Simulation summary

With HSE06 hybrid DFT, we obtain for B_F in α-AlF3 (remark: this charge state isn't settled) a minimum B–F interatomic distance in charge state 0 of 1.59 angstrom, an off-center displacement of B (charge state 0) of 0.73 angstrom, a minimum B–Al interatomic distance in charge state -1 of 2.01 angstrom, an off-center displacement of B (charge state -1) of 0.49 angstrom, a minimum B–Al interatomic distance in charge state -2 of 2.01 angstrom and an off-center displacement of B (charge state -2) of 0.72 angstrom.